First-principles data

* Ga<sub>7</sub>Te<sub>10</sub> (space group R32), Ag atom occupying a Ga lattice site (Ag<sub>Ga</sub>) (site 1 of 3), on 1 of 14 sublattice sites: LDA M<sub>tot</sub> per cell 0.000 μ_B, largest on-site spin moment 0.000 μ_B
* AgCoLa<sub>2</sub> (space group P2<sub>1</sub>/m): GGA-PBEsol atomic volume 24.1 Å3/atom
* TiS2 (space group I41/amd), Ru substituting for Ti, 1 in 8: PBEsol+SOC (remark: doubtful: the moment doesn't fit the electron count, so bands are partly filled on this k-mesh) M<sub>tot</sub> per cell 1.086 μ_B, largest on-site spin moment 0.565 μ_B, largest orbital moment magnitude on any atom 0.050 μ_B
* BiCd<sub>2</sub>YO<sub>6</sub> (space group R3), neutral Cd vacancy (V<sub>Cd</sub>) (site 2 of 2), 30-atom supercell: r²SCAN calculated width of the largest electronic gap close to E<sub>F</sub> 1.700 eV, calculated ε(lowest unoccupied) − ε(highest occupied) 0.225 eV
* SnPd<sub>3</sub>Mg<sub>2</sub> (space group P-3m1), (11-20) surface, slab thickness = 11.3 Å: AM05 (remark: doubtful: it includes the strain energy of another functional's geometry) surface energy γ 1.20 J/m2
* AgHf<sub>6</sub>Sb<sub>2</sub>, (10-10) film, thickness ≈ 13 Å, indices referred to the ordered cell, Sc substituted for the outermost Hf: GGA-PBEsol density of states within about 0.2 eV of the Fermi energy 0.958 states/eV per atom
* Zn<sub>2</sub>Cd<sub>2</sub>Se<sub>3</sub>Te (space group Pm), neutral antisite Te on the Cd sublattice (Te<sub>Cd</sub>) (site 3 of 4), 32-atom supercell: vdW-DF-C09 (remark: doubtful: the moment doesn't fit the electron count, so bands are partly filled on this k-mesh) M<sub>tot</sub> per cell 0.627 μ_B, largest on-site spin moment 0.306 μ_B
* Nb<sub>2</sub>TiSi<sub>6</sub> (space group C222): GGA-PBEsol bulk modulus B 177 GPa
* OsKOBr<sub>4</sub> (space group C2/m), sheet, layer count 1: rVV10 E<sub>form</sub> -1.01 eV per atom
* CaRhP (space group I41md): MVS calculated E<sub>g</sub> 0.00 eV
* Ti<sub>2</sub>GeO<sub>6</sub> (space group C222): rigid-ion Morse (force field) atomic volume 18.5 Å3/atom
* WTa<sub>4</sub>Te<sub>10</sub> (space group Cm), Br atom occupying a Te lattice site (Br<sub>Te</sub>) (site 5 of 10), on 1 of 30 sublattice sites: SG4 (remark: doubtful: it includes the strain energy of another functional's geometry) substitutional energy -0.73 eV